Zr$_4$CN (I4$_1$md)
functional: r²SCAN
volume-normalized absorption cross section of a small nanosphere in water (400–700 nm): 16 μm²/μm³
volume-normalized absorption cross section of a small nanosphere in water (700–1350 nm): 7.8 μm²/μm³

Nb$_2$TaIn$_2$S$_6$ (R32)
functional: r2SCAN+rVV10
product of resistivity and electron mean free path along the least favourable axis: 449 ×10⁻¹⁶ Ω m²

ThAsO$_4$Br (C2/m)
functional: r2SCAN + spin-orbit coupling
spin-orbit-induced spin splitting in the valence band: 0.00 meV
spin-splitting parameter α of the valence band: 0.00 eV Å
conduction-band spin splitting: 0.00 meV
SOC-induced spin-splitting parameter α (conduction band): 0.00 eV Å

Sr3SnN (Cmmm)
functional: r2SCAN+rVV10
real part of the dielectric function at 633 nm: 10
imaginary part of the dielectric constant at a wavelength of 633 nm: 9.7

ZnLa$_2$ (Pnma)
functional: r²SCAN
ΔE$_f$: -0.24 eV/atom

Sr2YPt4Zn3 (P-4m2)
functional: r²SCAN
mean atoms-in-molecules (AIM) basin volume for Sr: 18.4 Å³
mean atoms-in-molecules (AIM) basin volume for Y: 15.6 Å³
mean atoms-in-molecules (AIM) basin volume for Pt: 27.7 Å³
mean atoms-in-molecules (AIM) basin volume for Zn: 15.6 Å³

Y8CP3S4 (R-3m)
functional: r²SCAN
ΔE$_f$: -1.98 eV/atom

PbSr$_3$Br$_8$ (C222)
functional: r2SCAN+rVV10 shifted to the HSE06 gap
long-wavelength refractive index: 1.79
high-frequency relative permittivity: 3.19
index of refraction at 589 nm: 1.83
long-wavelength refractive-index anisotropy: 0.028
optical anisotropy Δn (589 nm): 0.031
ν$_d$: 25